DFT results

| formula | space group | system | functional | remark | result | experiment |
|---|---|---|---|---|---|---|
| rhombohedral lithium niobium osmium oxide (Li$_{2}$NbOsO$_{6}$) | R3 | -2.4% (0001) biaxial strain | PBEsol | - | density of states within about 0.2 eV of the Fermi level 0.425 states/eV per atom; spin polarisation near the Fermi level 41.94 %; largest spin moment on one atom 0.860 μB | - |
| hexagonal intermetallic Ti$_{2}$V | P-6m2 | - | PBE | - | density of states within about 0.2 eV of the Fermi level 1.408 states/eV per atom; mean Fermi velocity 2.147 10⁵ m/s | - |
| cubic intermetallic MnFePd$_{6}$ | Fm-3m | - | PBE | - | density of states within about 0.2 eV of the Fermi level 0.794 states/eV per atom; spin polarisation near the Fermi level -19.71 %; largest spin moment on one atom 3.765 μB | - |
| trigonal NbMo$_{3}$C$_{2}$N$_{2}$ | P3m1 | +1.6% strain applied along the [11-20] axis | r2SCAN | - | density of states within about 0.2 eV of the Fermi level 0.321 states/eV per atom | - |
| trigonal intermetallic Fe$_{2}$Rh$_{3}$In | P-3m1 | +1% (11-20) biaxial strain | r2SCAN | - | density of states within about 0.2 eV of the Fermi level 0.760 states/eV per atom; spin polarisation near the Fermi level -66.98 %; largest spin moment on one atom 3.345 μB | - |
| orthorhombic Ru$_{3}$CN$_{2}$ | Amm2 | - | AM05 | - | density of states within about 0.2 eV of the Fermi level 0.657 states/eV per atom | - |
| hexagonal Pd$_{3}$Ir$_{3}$GeSi$_{2}$ | P-6 | - | LDA | - | density of states within about 0.2 eV of the Fermi level 0.662 states/eV per atom | - |
| NiAs-type PtSn | P63/mmc | - | PBEsol | - | density of states within about 0.2 eV of the Fermi level 0.366 states/eV per atom; mean Fermi velocity 9.672 10⁵ m/s | - |
| Pt2GeSi | Pmma | - | PBE | - | density of states within about 0.2 eV of the Fermi level 0.185 states/eV per atom | - |
| trigonal titanium cobalt nickel silicide (Ti$_{2}$Co$_{2}$NiSi$_{4}$) | P3m1 | - | PBEsol | - | density of states within about 0.2 eV of the Fermi level 0.528 states/eV per atom | - |
| orthorhombic tantalum chromium carbide (Ta$_{2}$CrC$_{3}$) | Immm | - | PBEsol | - | density of states within about 0.2 eV of the Fermi level 0.335 states/eV per atom; spin polarisation near the Fermi level 16.07 %; largest spin moment on one atom 1.889 μB | - |
| Zr4CN3 | Pm-3m | -1.5% biaxial strain in the (001) plane | rSCAN | - | density of states within about 0.2 eV of the Fermi level 0.271 states/eV per atom | - |
| hexagonal iron platinum arsenide (FePtAs) | P-62m | - | PBE | - | density of states within about 0.2 eV of the Fermi level 1.049 states/eV per atom; spin polarisation near the Fermi level -63.90 %; largest spin moment on one atom 2.674 μB | - |
| trigonal Ge$_{5}$Si$_{2}$C | P3m1 | -1% (0001) biaxial strain | LDA | - | density of states within about 0.2 eV of the Fermi level 0.092 states/eV per atom; energy relative to the unstrained cell 2.604 meV/atom; mean in-plane stress, positive in tension -2.090 GPa | - |
| orthorhombic Pt$_{2}$Pd$_{2}$GeSn | Pmmm | - | LDA | - | density of states within about 0.2 eV of the Fermi level 0.273 states/eV per atom | - |
| tetragonal Co6TiMgC2 | P4/mmm | +2% uniaxial deformation along [100] | vdW-DF2 | doubtful: the average over energy may be far from the value at the Fermi level itself, and can even change the other way | density of states within about 0.2 eV of the Fermi level 0.437 states/eV per atom | - |
| L10 PtZn | - | under 6 GPa pressure | PBE+SOC | - | density of states within about 0.2 eV of the Fermi level 0.221 states/eV per atom; mean Fermi velocity 10.89 10⁵ m/s | - |
| B2 AuZn | Pm-3m | - | PBEsol | - | density of states within about 0.2 eV of the Fermi level 0.221 states/eV per atom; melting point 837.5 K | melting point = 760 °C |
| CuGaOSe | P3m1 | - | SCAN | - | density of states within about 0.2 eV of the Fermi level 0.372 states/eV per atom | - |
| CsCl-type TiFe | - | +1.2% (001) biaxial strain | PBE | - | density of states within about 0.2 eV of the Fermi level 0.300 states/eV per atom; mean Fermi velocity 4.387 10⁵ m/s; energy relative to the unstrained cell 5.022 meV/atom; mean in-plane stress, positive in tension 5.068 GPa | - |
| trigonal intermetallic ReRu$_{4}$Ir$_{3}$ | P3m1 | -3% (11-20) biaxial strain | PBEsol | - | density of states within about 0.2 eV of the Fermi level 0.723 states/eV per atom; energy relative to the unstrained cell 62.12 meV/atom; mean in-plane stress, positive in tension -24.49 GPa | - |
| monoclinic tin germanide (Sn$_{4}$Ge$_{3}$) | C2/m | - | PW91 | - | density of states within about 0.2 eV of the Fermi level 0.467 states/eV per atom | - |
| rhombohedral manganese cobalt sulfide (MnCoS$_{2}$) | R-3m | - | WC | - | density of states within about 0.2 eV of the Fermi level 0.717 states/eV per atom; mean Fermi velocity 3.196 10⁵ m/s; spin polarisation near the Fermi level -45.55 %; largest spin moment on one atom 3.798 μB | - |
| cubic lanthanum hexaboride (LaB$_{6}$) | Pm-3m | -0.75% strain applied along the [001] axis | SCAN | - | density of states within about 0.2 eV of the Fermi level 0.123 states/eV per atom; energy relative to the unstrained cell 0.944 meV/atom; uniaxial stress, positive in tension -3.799 GPa | - |